{"formula": "C2H4 on Al/Rh-terminated RhAl(110) at an initial Al adatom coverage of 11.9 × 10¹⁴ cm⁻²", "case": "1.01 nm² of surface per periodic cell", "xc": "rev-vdW-DF2", "q_ads (Bader) [e]": -1.30, "work function change upon adsorption, ΔΦ [eV]": 0.01, "top harmonic vibrational frequency of the adsorbed species [cm-1]": 2968}
{"formula": "SiH3SiH2SiH2 adsorbed on Cl-precovered (9.1 nm⁻²) Si-terminated NbSi2(10-12)", "case": "1.53 nm² of surface per periodic cell", "xc": "rev-vdW-DF2", "remark": "the surface itself rearranges; the layer rearranges into a higher form than its reference, and a lower one may exist; the layer has a lower arrangement that the search missed; the search may have missed a lower arrangement of the layer; may include a further rebuilding of the surface", "q_ads (Bader) [e]": 0.29, "work function change upon adsorption, ΔΦ [eV]": -0.11, "top harmonic vibrational frequency of the adsorbed species [cm-1]": 2174}
{"formula": "Ta(NMe2)5 adsorbed on fluorinated anatase TiO2(101), with 5.2 terminal F and 5.2 bridging F per nm²", "case": "coverage 0.86 per nm², intact", "xc": "r²SCAN+rVV10", "remark": "the gap nearly closes, so it's sensitive to the cell and method", "adsorbate net charge from Bader analysis [e]": 0.99, "VL shift upon adsorption [eV]": -2.81, "size of the Hirshfeld-partitioned spin moment on the adsorbed species [Bohr magnetons]": 0.97}
{"formula": "CO on a GaAs(110) slab terminated by one OH per top Ga atom and one H per top As atom", "case": "non-dissociative adsorption, θ = 0.74 nm⁻²", "xc": "r²SCAN+rVV10", "remark": "the surface is metastable, as it has a lower form; at best metastable, as a reacted form is lower in r2SCAN+rVV10", "adsorbate net charge from Bader analysis [e]": 0.00, "VL shift upon adsorption [eV]": -0.04}
{"formula": "cyclo[CH2CHCHCHCHCH] adsorbed on Ru(0001) precovered with 3.9 CO per nm²", "case": "1.02 nm² of surface per periodic cell", "xc": "rev-vdW-DF2", "q_ads (Bader) [e]": -0.23, "work function change upon adsorption, ΔΦ [eV]": -0.64, "top harmonic vibrational frequency of the adsorbed species [cm-1]": 3050}
{"formula": "TiCl4 adsorbed on Al-terminated γ-TiAl(110) precovered with 8.8 CH3 per nm²", "case": "1.37 nm² of surface per periodic cell", "xc": "rev-vdW-DF2", "remark": "the surface itself rearranges; the layer rearranges into a higher form than its reference, and a lower one may exist; the layer has a lower arrangement that the search missed; the search may have missed a lower arrangement of the layer; may include a further rebuilding of the surface; the layer is metastable", "q_ads (Bader) [e]": -1.63, "work function change upon adsorption, ΔΦ [eV]": -0.04, "top harmonic vibrational frequency of the adsorbed species [cm-1]": 367}
{"formula": "Ni(Me-amd)2 adsorbed on Al/Ni-terminated NiAl(110) precovered with 7.3 CH3 per nm²", "case": "1.64 nm² cell, Me-amd: N,N'-dimethylacetamidinate", "xc": "rev-vdW-DF2", "remark": "the surface itself rearranges; a bond is so stretched that an adsorbate may be little more than its pieces; the layer rearranges into a higher form than its reference, and a lower one may exist", "q_ads (Bader) [e]": -1.76, "work function change upon adsorption, ΔΦ [eV]": -1.03, "top harmonic vibrational frequency of the adsorbed species [cm-1]": 3138}
{"formula": "Al(CH3)3 adsorbed on the CH3O-precovered Al-terminated Al3Ta(110) surface (8.6 CH3O/nm²)", "case": "1.4 nm² of surface per periodic cell", "xc": "rev-vdW-DF2", "remark": "an adsorbed state may be short-lived; the layer has a lower arrangement that the search missed", "q_ads (Bader) [e]": 0.00, "work function change upon adsorption, ΔΦ [eV]": 0.18, "top harmonic vibrational frequency of the adsorbed species [cm-1]": 3001}
{"formula": "CN adsorbate on Ni2Al3(10-11), Al-terminated", "xc": "rev-vdW-DF2", "q_ads (Bader) [e]": -2.42, "adsorption-induced work function change at a coverage of one adsorbate per 1.21 nm² [eV]": 0.17, "top harmonic vibrational frequency of the adsorbed species [cm-1]": 1248}
{"formula": "Cu(P(CH3)3)Cp adsorbed on Al-terminated θ-CuAl2(001) precovered with 2.7 CH3CH(CH2)CH3 per nm²", "case": "1.83 nm² cell", "xc": "rev-vdW-DF2", "remark": "the search may have missed a lower arrangement of the layer", "q_ads (Bader) [e]": -2.01, "work function change upon adsorption, ΔΦ [eV]": -0.49, "top harmonic vibrational frequency of the adsorbed species [cm-1]": 3106}
{"formula": "Ru(EtCp)2 + clean Ti(0001) adsorption system", "case": "non-dissociative adsorption, θ = 0.84 nm⁻²", "xc": "r²SCAN+rVV10", "remark": "partly dissociated, with a bond stretched by over 18%; may include a change of the slab's magnetic state; the slab's magnetism is unchecked; the slab's magnetism is probably much exaggerated; at best metastable, as a reacted form is lower in r2SCAN+rVV10; some Bader basins are ill defined", "adsorbate net charge from Bader analysis [e]": -4.52}
{"formula": "Si2H6 on an initially clean (110) surface of InP", "case": "non-dissociative adsorption, θ = 0.68 nm⁻²", "xc": "r²SCAN+rVV10", "remark": "some Bader basins are ill defined", "adsorbate net charge from Bader analysis [e]": -0.01}